Mn$_3$Cu$_3$SiAs$_2$ in P$\bar{6}$2m
functional: r²SCAN
heat of formation: -0.2 eV/atom